First-principles data

PBE run on Al3GaIn2N6 (space group Cm), neutral F interstitial, 36-atom cell finished: max. displacement of host atoms = 0.135 angstrom
PBE+D3(BJ) run on Ga2STe (space group P-6m2), neutral interstitial Ga, under +1.5% of biaxial strain in the (0001) plane (on the ordered crystal's own axes), 32-atom cell finished: max. displacement of host atoms = 0.242 angstrom